Computed values

Crystal, Space group, Theory, Remark, Lowest Γ-point phonon frequency excluding acoustic modes (imaginary reported as negative) [cm-1]
ZnAgSb, P63mc, SevenNet-0 (machine-learned potential), doubtful: it relaxed to a cell whose proportions differ from the given one's by over 8%, 36.79